{"compound": "α-cristobalite SiO2(101) with 4.9 single silanols per nm²", "system": "Cl atom (bonded to W; accepting an H bond from O; one of 2 alike) of intact adsorbed WCl5, coverage 0.61 per nm²", "method": "HSE06 ΔSCF on r²SCAN+rVV10 geometries", "remark": "not checked against measurements", "core-level Cl 2p3/2 binding-energy shift (relative to Cl bonded to H in gaseous HCl) [eV]": -2.97}
{"compound": "elementary step NH3* → NH2* + H* on CH2CHCH2-covered Ir(211) with 1.8 preadsorbed CH2CHCH2 per nm²", "system": "slab cell with a surface area of 1.09 nm²", "method": "harmonic transition-state theory on rev-vdW-DF2", "remark": "this method missed its lab check on clean surfaces' barriers", "log10 of the forward rate constant in s⁻¹ (200 °C)": 5.0, "log10 of the forward rate constant in s⁻¹ (300 °C)": 6.3, "log10 of the forward rate constant in s⁻¹ (400 °C)": 7.3, "log10 of the backward rate constant in s⁻¹ (300 °C, per site at unit coverages)": -0.1}
{"compound": "Si(110), with one H on each top Si atom, after replacing 7.2 H per nm² by I", "system": "1.25 nm² cell", "method": "r²SCAN+rVV10", "remark": "a rebuilt layer, which a real surface needn't reach; from a provisional projection", "mean ICOHP of the intact back bonds to Si before the modification (surface Si bonded to 1 I of the added atoms) [eV]": -5.57, "mean ICOHP of the intact back bonds to Si after the modification (surface Si bonded to 1 I of the added atoms) [eV]": -5.38}
{"compound": "4H-SiC", "space_group": "P63mc", "system": "interstitial Fe, 4H polytype, charge +2, atom: Fe with 6 Si at 2.11 to 2.62 Å and 6 C at 2.13 to 2.18 Å, part of the defect", "method": "HSE06 ΔSCF on r²SCAN geometries", "remark": "such values missed their lab check, which had only other elements", "core-level Fe 2p binding-energy shift (relative to interstitial Fe at charge -2) [eV]": 5.82}
{"compound": "2H-MoS2 (P63/mmc) with O on 1% of the S sites (3.7×10²⁰ cm⁻³)", "system": "bulk layered crystal, periodic array of neutral dopants, at the undoped r2SCAN+rVV10 lattice, no spin-orbit coupling", "method": "TASK on r²SCAN+rVV10 geometries", "remark": "not checked against measurements", "band velocity relative to the undoped band's (corrected for the array's band folding, conduction band, at the level that one electron per dopant would reach)": 1.02, "spectral weight kept by the unfolded band (conduction band, at the level that one electron per dopant would reach) [%]": 81, "share of the band on O (conduction band, at the level that one electron per dopant would reach) [%]": 0.2, "share of the band on the replaced atom before doping (conduction band, at the level that one electron per dopant would reach) [%]": 0.3}
{"compound": "a-In–Ga–Zn–O with cation ratio In:Ga:Zn = 5:1:6", "system": "Zn atom (bonded to 5 O; 3.76 Å from the defect) at an O vacancy holding one H (charge +1; as H on metal; the missing O was bonded to 3 In; nearest metals In at 2.1 Å, In at 2.3 Å, In at 2.5 Å, Zn at 3.4 Å and In at 3.5 Å)", "method": "HSE06 on r²SCAN geometries", "remark": "such values missed their lab check; a learned potential made the glass", "quadrupole coupling C_Q of ⁶⁷Zn [MHz]": 15.8}
{"compound": "porous organosilicate glass (SiCOH) with a CH3:Si ratio of 2:3 (Si27C18O45H54 model)", "system": "reaction Si-O + H2S → Si-SH + H-O of one molecule with one Si-O bond, scission of a representative 1.62 Å bond, with 3 O and 1 C around the attacked silicon and 2 Si subtending 141° at the leaving oxygen", "method": "rev-vdW-DF2 on r²SCAN+rVV10 geometries", "remark": "the same calculation in r2SCAN+rVV10 missed its lab check on reaction energies; the glass is a bond-switching model", "reaction energy (from the free gas and the empty glass, negative if favourable) [eV]": 0.71}
{"compound": "surface obtained from bare amorphous Al2O3 by removing 0.9 O per nm² and filling the vacated sites with S", "system": "1.11 nm² slab cell", "method": "RPBE//r²SCAN+rVV10", "remark": "one patch of a glass that a learned potential made", "shift of the vacuum level from the unmodified surface (against the potential deep in the slab) [eV]": 0.22}
{"compound": "SiO2 on Si0.75Ge0.25(110) strained to Si", "system": "Si dangling bond (backed by three Si, a centre of the Pb family) with B in place of the Si near the interface, 0.8 Å into the Si0.75Ge0.25 from interface 2", "method": "r2SCAN meta-GGA", "remark": "one site in one model; one charge is only metastable; the same calculation in HSE06 missed its lab check", "transition level above valence band of Si0.75Ge0.25 (0/-1) [eV]": 0.61}
{"compound": "hydroxylated monoclinic HfO2(-111) surface (2.3 terminal OH/nm², 2.3 bridging OH/nm²)", "system": "O atom (in C6H14O3V; bonded to V) of the adsorbed product of the step O-H* + VO(OiPr)3 → O-VO(OiPr)2* + iPrOH, coverage = 0.76/nm2", "method": "HSE06 ΔSCF on r²SCAN+rVV10 geometries", "remark": "not checked against measurements; the product may have lower forms", "core-level O 1s binding-energy shift (relative to O bonded to V in gaseous VO(OiPr)3) [eV]": -0.79}
{"compound": "a-In–Ga–Zn–O with cation ratio In:Ga:Zn = 10:1:1", "system": "In atom (bonded to 6 O; 3.84 Å from the defect) at interstitial H (charge +1; as a hydroxyl; nearest metals In at 2.6 Å, Ga at 2.7 Å, In at 2.7 Å, In at 3.3 Å and In at 3.4 Å)", "method": "r2SCAN meta-GGA", "remark": "such values missed their lab check, which had only other elements; a learned potential made the glass; includes a lasting rearrangement of the glass", "quadrupole coupling C_Q of ¹¹⁵In [MHz]": -205, "field-gradient asymmetry η": 0.78}
{"compound": "the aqueous oxidation of the Si-Sn bond of SiH3-SnH3 (a cluster model of SiGeSn) by peracetic acid", "system": "3 further explicit waters, etchant at 1 mol/L, multistep oxidation", "method": "ωB97M-V/SMD//B3LYP-D4", "remark": "this method missed its lab check", "Gibbs energy of the reactant complex relative to the separated reactants (25 °C) [kJ/mol]": 23.8, "Gibbs energy of the intermediate relative to the separated reactants (adduct, 25 °C) [kJ/mol]": 83.7, "Gibbs energy of the second transition state relative to the separated reactants (Sn-O forms, Si-Sn breaks, O-O breaks and H transfer, 25 °C) [kJ/mol]": 101.6, "Gibbs energy of the product complex relative to the separated reactants (25 °C) [kJ/mol]": -406.1}